At the HSE06 level, Sr2MgSn (Fm-3m) shows a calculated E_gap of 0.00 eV.